Within rev-vdW-DF2, In in place of one Rh atom 4.3 Å below the Rh(111) surface is found to have an In height above the topmost atoms of the clean surface of -4.31 Å, an off-center displacement of In of 0.02 Å, a nearest-neighbor In–Rh distance of 2.72 Å, a Bader net atomic charge Q(In) of 0.72 e and a maximal displacement magnitude among host atoms of 0.11 Å.

Within rev-vdW-DF2, Ni/Si-terminated NiSi(111) with one Si atom 4.9 Å below the surface replaced by In (shortest axis b, longest axis c) is found to have an In height above the topmost atoms of the clean surface of -4.80 Å, an off-center displacement of In of 0.16 Å, a nearest-neighbor In–Ni distance of 2.50 Å, a nearest-neighbor In–Si distance of 2.78 Å, a Bader net atomic charge Q(In) of 0.51 e and a maximal displacement magnitude among host atoms of 0.34 Å.